rev-vdW-DF2 predicts that monoclinic Se2S in P21, No. 4 (at 2 GPa) (remark: doubtful) has a hole eff. mass (directional harmonic avg.) of 0.472 m_0.

PBEsol predicts that weberite-type Ag2Te2O7 (remark: doubtful: the average over energy may be far from the value at the Fermi level itself, and can even change the other way) has a D(E) averaged from about 0.4 eV below to about 0.4 eV above EF of 0.330 states/eV per atom.

HSEsol predicts that orthorhombic Pb7Gd3 in Cmmm, No. 65 has a D(E) averaged from about 0.2 eV below to about 0.2 eV above EF of 0.366 states/eV per atom, a spin polarization ratio near the Fermi energy of -2.14 % and a maximum local spin moment of 7.169 μ_B.

PBEsol predicts that hexagonal SnTa4C2As in P-6m2, No. 187 (remark: without LO-TO splitting) has a highest phonon wavenumber at q = 0 (without LO–TO splitting) of 661 1/cm.

HSE06+D3(BJ) predicts that orthorhombic C2H6Cl5SeTa in Cmc21, No. 36 has a calculated band gap of 3.2 eV.

SOGGA gives monoclinic Sn2Cd2PSb3 in C2, No. 5 an enthalpy of formation of 0.0 eV/atom.

HSE06+BSE predicts that rhombohedral ZnSrC2O6 in R-3, No. 148 has an exciton binding energy (lowest direct state) of 2.254 eV, a lowest optically allowed excitonic transition energy of 5.907 eV and an index of refraction at 589 nm (excitons included) of 1.757.

r2SCAN gives monoclinic Sc3As2Se in C2/m, No. 12 (atomic ordering with C2/m symmetry) an average volume per atom of 21 A^3/atom.